Calculated properties

DFT (r2SCAN) run on SrCd4Sn2 (P42/mnm), (211) surface (remark: on (211), C next to Cd and Sr, H to Sn and Sr) finished: r2SCAN dissociative adsorption energy of CH₄ (adjacent fragments) = 0.94 eV
DFT (r2SCAN) run on MgZnGe (Pnma, no. 62), (210) surface (remark: on (210), C next to Mg, H to Ge) finished: r2SCAN dissociative adsorption energy of CH₄ (adjacent fragments) = 1.25 eV
DFT (r2SCAN) run on Y₂Ir (Pnma, no. 62), (001) surface (remark: on (001), C next to Y, H to Ir) finished: r2SCAN dissociative adsorption energy of CH₄ (adjacent fragments) = -0.89 eV